DFT results

BaY3Ru (Pmma) by r2SCAN meta-GGA -> lattice constant a 6.238 angstrom, b-axis lattice constant 7.991 angstrom, c-axis lattice parameter 6.765 angstrom, mass per unit volume 4.975 g/cc, average distance from each atom to its closest neighbor 2.955 angstrom, smallest interatomic separation 2.707 angstrom